Calculated properties

amorphous In-Ga mixed oxide with a molar In-to-Ga ratio of 3:1, O atom (bonded to 3 In and 1 Ga; 2.27 Å from the defect) at interstitial H (charge -1; as a hydroxyl; nearest metals In at 2.4 Å, Ga at 2.6 Å, In at 2.6 Å, In at 2.7 Å and In at 2.8 Å) by r2SCAN meta-GGA (remark: not checked against measurements; a learned potential made the glass; it may ionize in a larger cell; metals trap two of the electrons, and in HSE06 such forms are almost never as stable as charge +1; without the cell's charged background, about 0.2 eV higher per unit of positive charge; with the core hole its sign may differ) -> initial-state oxygen 1s core-electron binding energy minus its mean value in the film without defects 0.11 eV, O 1s BE shift (initial state only, same atom, defective minus pristine) 0.00 eV